Computed values

BaRhTeO$_6$ (#149) | r2SCAN and HSE06 | static ε$_r$: 10.5
zirconium(IV) selenide (ZrSe$_2$) (#11) | r²SCAN | mean Zr on-site force constant: 157 N/m | mean Se on-site force constant: 117 N/m
MnSc2TeO8 (Cmmm), at 300 K | r2SCAN+U | lattice contribution to the thermal conductivity parallel to a: 22 W/(m·K) | b-axis lattice thermal conductivity: 15 W/(m·K) | lattice thermal conductivity κ$_l$ in the c direction: 28 W/(m·K)
Y4Ga6Al7 (Im-3m) | r²SCAN | v$_F$,rms: 0.63 ×10⁶ m/s | logarithmic average phonon frequency ω$_{log}$: 16 meV | Allen–Dynes root-mean-square phonon frequency ω$_2$: 21 meV | Eliashberg function moment 2∫ω α²F(ω) dω: 190 meV² | energy below which phonons contribute 50% of the EPC constant λ: 17 meV | high-energy cut-off of the phonon spectrum: 36 meV